Computed values

r²SCAN+rVV10 predicts that O_i in MgCd2Se2S (Cmc21, no. 36) has a binding energy for single-O insertion of 0.78 eV, a relaxation volume of one O interstitial of 7.9 Å³ and a M_tot(host cell + one O atom) − M_tot(host cell) of 0.00 μB. r²SCAN, against HSE06's band edges gives interstitial Cl in Al2SnO4 (Ama2) an EA − EV of 2.07 eV and a deepest defect level measured from the nearest band edge of 2.07 eV. r2SCAN meta-GGA predicts that MgMoN2 (P63/mmc, no. 194) has a calculated density of 6.39 g/cm3, a decomposition energy ΔEd (compound minus competing phases) of -222 meV/atom and a cohesive energy of 5.30 eV atom⁻¹. the study of a defect (r²SCAN, against HSE06's band edges, with one trapped carrier's self-interaction removed) predicts that F_O in ferroelectric orthorhombic zirconia has a defect formation energy (DFE) with EF at the center of the band gap, under defect-favoring growth conditions of -1.55 eV. r2SCAN meta-GGA predicts that the (111) Cu3Au-type Ni3Pt surface has a specific surface energy of 1.86 J/m^2. r2SCAN meta-GGA gives Fe5Zn3 (R-3m, no. 166) a cell volume per atom of 12.3 Å³/atom. r²SCAN+rVV10 gives BaIn2Te4 (Cccm) a heat of formation of -0.96 eV atom⁻¹. r2SCAN meta-GGA gives the (001) surface of LaAu2Al2 (P4/nmm) a specific surface energy of 1.36 J/m^2. r²SCAN+rVV10 predicts that ordered Rb0.5Li1.5Se (C2/m, no. 12) has a computed energy gap of 3.18 eV. r²SCAN+U gives RaSr3Ca4Co4(PO4)8 (P1) a modulus of rigidity (G) of 36 GPa and a Young's modulus of elasticity of 95 GPa. r2SCAN meta-GGA gives Ti2WIn (Fm-3m, no. 225) a bulk modulus B0 of 159 GPa. HSE06 hybrid DFT predicts that AgSbSe (Pnma, no. 62) has a computed smallest valence-to-conduction band separation at the same k-point of 0.63 eV. HSE06, as a correction to r²SCAN+rVV10 predicts that the (010) AgZnGaS3 surface (Cm, no. 8) has an ionization potential from the HSE06 hybrid functional of 6.08 eV and a HSE06 electron affinity of the most stable surface of 4.05 eV. r²SCAN+D4 gives LiNO2·H2O (P21/c) a computed energy gap of 3.23 eV. r2SCAN meta-GGA predicts that Be15FeO16 (Cm, no. 8) has a heat of formation of -2.82 eV atom⁻¹. r2SCAN meta-GGA gives Co3Ga2 (P4/mmm, no. 123) a current spin polarization (I_maj − I_min)/(I_maj + I_min) of 35 %, a lowest intraband plasma frequency over all polarization directions of 2.62 eV, an intraband plasma frequency maximised over crystal directions of 4.92 eV, a ρλ figure of merit of 12.8 10⁻¹⁶ Ω m², a resistivity × electron MFP, best axis of 9.5 10⁻¹⁶ Ω m² and a product of bulk resistivity and mean free path along the least favourable axis of 41.3 10⁻¹⁶ Ω m². r²SCAN+rVV10 predicts that ThSiTe (I4/mmm, no. 139) has a magnetization M of 0.00 μB/atom. r2SCAN meta-GGA gives Sr2Rh2Cu (Immm, no. 71) a modulus of rigidity (G) of 30 GPa and a Young's modulus of elasticity of 78 GPa. r2SCAN meta-GGA predicts that C_i in GaTi8N4 (I4/m, no. 87) (remark: with one N atom pushed out of its site) has a relaxation volume of one C interstitial of 3.4 Å³. a search for surface states (r²SCAN) predicts that SrCaSn (Pnma, no. 62) (remark: may differ on a face or cut of like energy) has a computed band gap narrowing due to unoccupied surface states of 0.00 eV, a computed in-gap extent of occupied surface states above the bulk VBM of 0.00 eV and a computed energy range of the band gap covered by surface states of 0.00 eV. r2SCAN meta-GGA predicts that PbCu2MgSe4 (I-4) has a magnetization M of 0.00 μB/atom. r²SCAN, with a core hole gives CoNbO4 (C2/m, no. 12) (element: Nb) an average Nb 3d5/2 binding energy (core-hole method) of 205.25 eV and a largest Nb 3d5/2 core-level shift between any two sites of 0.00 eV. r²SCAN+rVV10 gives BaAs2S4 (P21/c, no. 14) a heat of formation of -0.90 eV atom⁻¹. r2SCAN meta-GGA predicts that Zn_i in beta-NaFeO2-type magnesium tin nitride (remark: with one Mg atom pushed out of its site) has a binding energy for single-Zn insertion of -4.35 eV, a voltage for inserting one zinc atom of -2.17 V and a relaxation volume of one Zn interstitial of 15.1 Å³.